[HSE06] HgCd₃Se₄ (Amm2): electron band mass = 0.08 m₀